Calculated properties

Within DFT (PBEsol), BiSn₂Ba in Cm is found to have a bulk modulus B0 of 37 GPa.
Within r2SCAN meta-GGA, Mo₅Ta₇ in P4/mmm is found to have a bulk modulus B0 of 231 GPa.
Within r2SCAN+rVV10, Li₄O₃H₃Cl in P2₁/m is found to have a bulk modulus B0 of 27 GPa.
Y3SiN2 in P63/mmc was studied in r2SCAN meta-GGA, where its bulk modulus B0 equals 127 GPa.
Sc₂SbTe in P4/mmm was studied in r2SCAN+rVV10, where its bulk modulus B0 equals 72 GPa.
InK₂Sb in Pbcm was studied in r2SCAN meta-GGA, where its bulk modulus B0 equals 19 GPa.
Within r2SCAN+D4, Hg₂Tb in P6/mmm is found to have a bulk modulus B0 of 77 GPa.
Al₃Ba₃Si₂ in Cmcm was studied in r2SCAN meta-GGA, where its bulk modulus B0 equals 40 GPa.
Within r2SCAN+rVV10, Bi₄Zn₂Sr₃ in C2/m is found to have a bulk modulus B0 of 36 GPa.
Within r2SCAN meta-GGA, RhFe₄Ge in P4/mmm is found to have a bulk modulus B0 of 185 GPa.
Within DFT (PBEsol), MoNi3 in Pmmn is found to have a bulk modulus B0 of 260 GPa.
Within r2SCAN meta-GGA, TbNaO₂ in I4₁/amd is found to have a bulk modulus B0 of 107 GPa.
Within r2SCAN meta-GGA, FeSi-type RuSi in P2₁3 is found to have a bulk modulus B0 of 222 GPa.
K₂La₂O₇B₂ in P2₁/c was studied in r2SCAN meta-GGA, where its bulk modulus B0 equals 81 GPa.
Within r2SCAN+rVV10, Ga₂AgBa₈ in C2/m is found to have a bulk modulus B0 of 15 GPa.
Within r2SCAN meta-GGA, Sc4MgIn3 in I4/mmm is found to have a bulk modulus B0 of 68 GPa.